Pt<sub>3</sub>Pd<sub>3</sub>Ge<sub>2</sub>Si (space group P-6) by PET-OMAD-S (machine-learned potential) => ΔH<sub>f</sub> -0.6 eV/atom
AlBiO<sub>4</sub> (space group Cmmm) by DFT-HSE06 => ΔH<sub>f</sub> -1.7 eV/atom
CuPtSb (space group F-43m) by DFT-HSE06 => ΔH<sub>f</sub> -0.3 eV/atom
Au<sub>2</sub>CdSiTe<sub>4</sub> (space group I-42m) by optB88-vdW => ΔH<sub>f</sub> -0.1 eV/atom
CuPt (space group P4/nmm) by DFT-PBEsol => ΔH<sub>f</sub> -0.1 eV/atom
In<sub>3</sub>Al<sub>2</sub>N<sub>5</sub> (space group Imm2) by PET-MAD-S 1.6 (machine-learned potential) => ΔH<sub>f</sub> -0.7 eV/atom
Cs<sub>3</sub>RbAu<sub>2</sub>P<sub>2</sub> (space group Pm) by DFT (LDA) => ΔH<sub>f</sub> -0.5 eV/atom
Cs<sub>2</sub>MgPbCl<sub>6</sub> (space group Fm-3m) by PET-MAD-S 1.6 (machine-learned potential) => ΔH<sub>f</sub> -2.0 eV/atom
Zr<sub>3</sub>TiO (space group Pm-3m) by RPA@r²SCAN => ΔH<sub>f</sub> -1.1 eV/atom
Ta<sub>2</sub>W<sub>2</sub>Ag (space group I4/mmm) by DFT-r2SCAN => ΔH<sub>f</sub> 0.3 eV/atom
TiZr<sub>2</sub>N<sub>3</sub> (space group P6<sub>3</sub>/mmc) by DFT-PBEsol => ΔH<sub>f</sub> -1.7 eV/atom
HfNb<sub>2</sub>Se<sub>6</sub> (space group P-31m) by DFT (LDA) => ΔH<sub>f</sub> -1.0 eV/atom
In<sub>2</sub>Ge<sub>2</sub>S<sub>7</sub> (space group Fd-3m) by MACE-MPA-0 (machine-learned potential) => ΔH<sub>f</sub> -0.1 eV/atom
Sc<sub>2</sub>NiP (space group Amm2) by r²SCAN-L => ΔH<sub>f</sub> -1.1 eV/atom
InCu (space group P6<sub>3</sub>/mmc) by BEEF-vdW => ΔH<sub>f</sub> 0.1 eV/atom
Zr<sub>3</sub>Ti<sub>3</sub>Si<sub>2</sub>P (space group P-62m) by PET-OMat-S (machine-learned potential) => ΔH<sub>f</sub> -0.9 eV/atom